Computed values

According to EAM (force field), Fe1 Ni2 Ti1 [I4/mmm, tetragonal] (in the TiFePt$_{2}$ lattice) has a modulus of rigidity (Hill average) of 18.25 GPa, an aggregate Young's modulus Y (VRH) of 50.52 GPa, an elastic stiffness coefficient c$_{11}$ of 81.47 GPa, an elastic stiffness coefficient c$_{12}$ of 75.01 GPa, an elastic stiffness coefficient c$_{13}$ of 65.13 GPa and an elastic stiffness coefficient c$_{33}$ of 82.99 GPa. At the PET-OMat-S (machine-learned potential) level, Cd2 O8 Pb3 [C2/m, monoclinic] shows a modulus of rigidity (Hill average) of 27.79 GPa, an aggregate Young's modulus Y (VRH) of 75.22 GPa, a Poisson's ratio (Voigt–Reuss–Hill average) of 0.353, a polycrystalline P-wave velocity of 3.948 km s⁻¹, a polycrystalline transverse sound velocity of 1.880 km s⁻¹ and a Debye temperature (elastic) of 250.7 K. At the EAM (force field) level, Cu3 Pd4 Pt1 [Pmmm, orthorhombic] shows a modulus of rigidity (Hill average) of 52.19 GPa, an aggregate Young's modulus Y (VRH) of 141.6 GPa, a Poisson's ratio (Voigt–Reuss–Hill average) of 0.357, a polycrystalline P-wave velocity of 4.358 km s⁻¹, a polycrystalline transverse sound velocity of 2.058 km s⁻¹ and a Debye temperature (elastic) of 288.4 K. At the MACE-MPA-0 (machine-learned potential) level, Ga1 O4 Ru1 [P2$_{1}$/c, monoclinic] shows a modulus of rigidity (Hill average) of 68.99 GPa, an aggregate Young's modulus Y (VRH) of 182.9 GPa, a Poisson's ratio (Voigt–Reuss–Hill average) of 0.326, a polycrystalline P-wave velocity of 6.642 km s⁻¹, a polycrystalline transverse sound velocity of 3.377 km s⁻¹ and a Debye temperature (elastic) of 510.7 K. At the MACE-MPA-0 (machine-learned potential) level, Ge1 Mn2 Rh3 [P$\bar{3}$m1, trigonal] (under an applied pressure of 6 GPa) shows a modulus of rigidity (Hill average) of 72.20 GPa, an aggregate Young's modulus Y (VRH) of 196.7 GPa, an elastic stiffness coefficient c$_{11}$ of 361.7 GPa, an elastic stiffness coefficient c$_{12}$ of 193.9 GPa, an elastic stiffness coefficient c$_{13}$ of 161.1 GPa and an elastic stiffness coefficient c$_{33}$ of 383.5 GPa. According to EAM (force field), Pd7 Zr2 [C2/m, monoclinic] has a modulus of rigidity (Hill average) of 38.59 GPa, an aggregate Young's modulus Y (VRH) of 108.0 GPa, a Poisson's ratio (Voigt–Reuss–Hill average) of 0.400, a polycrystalline P-wave velocity of 4.779 km s⁻¹, a polycrystalline transverse sound velocity of 1.952 km s⁻¹ and a Debye temperature (elastic) of 256.4 K. According to SevenNet-0 (machine-learned potential), Sc2InN [R-3m] has a modulus of rigidity (Hill average) of 44.45 GPa, an aggregate Young's modulus Y (VRH) of 120.2 GPa, an elastic stiffness coefficient c$_{11}$ of 216.4 GPa, an elastic stiffness coefficient c$_{12}$ of 118.5 GPa, an elastic stiffness coefficient c$_{13}$ of 94.04 GPa and an elastic stiffness coefficient c$_{33}$ of 181.3 GPa. According to MACE-MPA-0 (machine-learned potential), Ge1 Mg1 O3 [Pnma, orthorhombic] (in the MgSiO$_{3}$ lattice) has a modulus of rigidity (Hill average) of 154.2 GPa, an aggregate Young's modulus Y (VRH) of 397.4 GPa, a Poisson's ratio (Voigt–Reuss–Hill average) of 0.288, a polycrystalline P-wave velocity of 9.534 km s⁻¹, a polycrystalline transverse sound velocity of 5.201 km s⁻¹ and a Debye temperature (elastic) of 848.2 K. Experimentally, unstrained Ge1 Mg1 O3 (ilmenite structure, R-3) has a longitudinal speed of sound of 7.97 km/s (polycrystal) and a transverse speed of sound of 4.21 km/s (polycrystal). According to PET-OMat-S (machine-learned potential), Bi2 S4 Sb1 [Imma, orthorhombic] has a modulus of rigidity (Hill average) of 18.03 GPa, an aggregate Young's modulus Y (VRH) of 47.97 GPa, a Poisson's ratio (Voigt–Reuss–Hill average) of 0.330, a polycrystalline P-wave velocity of 3.488 km s⁻¹, a polycrystalline transverse sound velocity of 1.757 km s⁻¹ and a Debye temperature (elastic) of 195.2 K. According to PET-OMat-S (machine-learned potential), Ag4 Al2 Y3 [C2/m, monoclinic] has a modulus of rigidity (Hill average) of 26.33 GPa, an aggregate Young's modulus Y (VRH) of 69.80 GPa, a Poisson's ratio (Voigt–Reuss–Hill average) of 0.326, a polycrystalline P-wave velocity of 4.015 km s⁻¹, a polycrystalline transverse sound velocity of 2.042 km s⁻¹ and a Debye temperature (elastic) of 243.2 K. At the MACE-MPA-0 (machine-learned potential) level, Hf1 Mo1 N2 Zr1 [Cm, monoclinic] shows a modulus of rigidity (Hill average) of 104.2 GPa, an aggregate Young's modulus Y (VRH) of 271.9 GPa, a Poisson's ratio (Voigt–Reuss–Hill average) of 0.305, a polycrystalline P-wave velocity of 6.124 km s⁻¹, a polycrystalline transverse sound velocity of 3.242 km s⁻¹ and a Debye temperature (elastic) of 456.6 K. According to vdW-DF3-opt2, As1 Au1 Sr1 [P6$_{3}$/mmc, hexagonal] has a modulus of rigidity (Hill average) of 34.83 GPa, an aggregate Young's modulus Y (VRH) of 87.80 GPa, an elastic stiffness coefficient c$_{11}$ of 143.2 GPa, an elastic stiffness coefficient c$_{12}$ of 62.26 GPa, an elastic stiffness coefficient c$_{13}$ of 26.19 GPa and an elastic stiffness coefficient c$_{33}$ of 76.12 GPa. At the MACE-MPA-0 (machine-learned potential) level, Ti2 V1 W3 [P4/mmm, tetragonal] shows a modulus of rigidity (Hill average) of 43.98 GPa, an aggregate Young's modulus Y (VRH) of 122.0 GPa, an elastic stiffness coefficient c$_{11}$ of 260.4 GPa, an elastic stiffness coefficient c$_{12}$ of 150.8 GPa, an elastic stiffness coefficient c$_{13}$ of 142.4 GPa and an elastic stiffness coefficient c$_{33}$ of 232.1 GPa. According to MACE-MPA-0 (machine-learned potential), ordered MgSe$_{0.5}$Te$_{0.5}$ [Cm, monoclinic] (ordered variant in Cm) has a modulus of rigidity (Hill average) of 14.50 GPa, an aggregate Young's modulus Y (VRH) of 38.80 GPa, a highest phonon frequency at q = 0 for the cell used in the calculation of 273.9 1/cm, an E − E(P3m1 ordering) of -4.129 meV atom⁻¹, a Poisson's ratio (Voigt–Reuss–Hill average) of 0.338 and a polycrystalline P-wave velocity of 4.141 km s⁻¹. According to PET-OMAD-S (machine-learned potential), Rh6PdCu [C2] has a modulus of rigidity (Hill average) of 127.5 GPa, an aggregate Young's modulus Y (VRH) of 327.7 GPa, a highest phonon frequency at q = 0 for the cell used in the calculation of 245.4 1/cm, a total energy minus that of the C2/m configuration in which 50% of pairs are unlike of 0.060 meV atom⁻¹, a Poisson's ratio (Voigt–Reuss–Hill average) of 0.285 and a polycrystalline P-wave velocity of 5.888 km s⁻¹. At the PET-OMat-S (machine-learned potential) level, Co1 Si3 Zr1 [Cmmm, orthorhombic] shows a modulus of rigidity (Hill average) of 87.58 GPa, an aggregate Young's modulus Y (VRH) of 218.7 GPa, a Poisson's ratio (Voigt–Reuss–Hill average) of 0.248, a polycrystalline P-wave velocity of 7.111 km s⁻¹, a polycrystalline transverse sound velocity of 4.115 km s⁻¹ and a Debye temperature (elastic) of 550.8 K. According to MACE-MPA-0 (machine-learned potential), Ce2 Co1 N1 Ni1 [P4/mmm, tetragonal] has a modulus of rigidity (Hill average) of 23.30 GPa, an aggregate Young's modulus Y (VRH) of 65.07 GPa, an elastic stiffness coefficient c$_{11}$ of 152.4 GPa, an elastic stiffness coefficient c$_{12}$ of 76.69 GPa, an elastic stiffness coefficient c$_{13}$ of 66.49 GPa and an elastic stiffness coefficient c$_{33}$ of 225.3 GPa. According to MACE-MPA-0 (machine-learned potential), YWO4 [Cmmm] has a modulus of rigidity (Hill average) of 68.89 GPa, an aggregate Young's modulus Y (VRH) of 181.9 GPa, a Poisson's ratio (Voigt–Reuss–Hill average) of 0.321, a polycrystalline P-wave velocity of 6.179 km s⁻¹, a polycrystalline transverse sound velocity of 3.175 km s⁻¹ and a Debye temperature (elastic) of 443.1 K. According to MACE-MPA-0+D3(BJ) (machine-learned potential), Bi2 Sr3 Te6 [R$\bar{3}$m, rhombohedral] has a modulus of rigidity (Hill average) of 20.11 GPa, an aggregate Young's modulus Y (VRH) of 51.11 GPa, an elastic stiffness coefficient c$_{11}$ of 64.32 GPa, an elastic stiffness coefficient c$_{12}$ of 18.77 GPa, an elastic stiffness coefficient c$_{13}$ of 28.77 GPa and an elastic stiffness coefficient c$_{33}$ of 53.27 GPa. At the DFT-PBEsol level, Cs2 Pt1 Sb2 [Cmcm, orthorhombic] shows a modulus of rigidity (Hill average) of 6.88 GPa, an aggregate Young's modulus Y (VRH) of 18.03 GPa, a Poisson's ratio (Voigt–Reuss–Hill average) of 0.310, a polycrystalline P-wave velocity of 2.014 km s⁻¹ and a polycrystalline transverse sound velocity of 1.058 km s⁻¹. According to PET-OMat-S (machine-learned potential), Cd2Hg2SSe2Te [Amm2] has a modulus of rigidity (Hill average) of 13.74 GPa, an aggregate Young's modulus Y (VRH) of 37.09 GPa, a Poisson's ratio (Voigt–Reuss–Hill average) of 0.349, a polycrystalline P-wave velocity of 3.062 km s⁻¹, a polycrystalline transverse sound velocity of 1.473 km s⁻¹ and a Debye temperature (elastic) of 157.1 K. According to PET-MAD-S 1.6 (machine-learned potential), As1 Ga1 In2 P2 [Cm, monoclinic] has a modulus of rigidity (Hill average) of 34.69 GPa, an aggregate Young's modulus Y (VRH) of 88.31 GPa, a Poisson's ratio (Voigt–Reuss–Hill average) of 0.273, an empirically estimated Vickers hardness of 5.238 GPa, a polycrystalline P-wave velocity of 4.759 km s⁻¹ and a polycrystalline transverse sound velocity of 2.660 km s⁻¹. According to AM05, TiPtPb [F-43m] has a modulus of rigidity (Hill average) of 47.00 GPa, an aggregate Young's modulus Y (VRH) of 126.6 GPa, an elastic stiffness coefficient c$_{11}$ of 192.1 GPa, an elastic stiffness coefficient c$_{12}$ of 111.3 GPa and an elastic stiffness coefficient c$_{44}$ of 52.00 GPa. According to PET-OMat-S+D3(BJ) (machine-learned potential), ordered BaLi$_{2}$SnSe$_{0.5}$S$_{2.5}$Te [Cm, monoclinic] has a modulus of rigidity (Hill average) of 16.16 GPa, an aggregate Young's modulus Y (VRH) of 41.76 GPa, a Poisson's ratio (Voigt–Reuss–Hill average) of 0.292, a polycrystalline P-wave velocity of 3.634 km s⁻¹, a polycrystalline transverse sound velocity of 1.970 km s⁻¹ and a Debye temperature (elastic) of 221.6 K.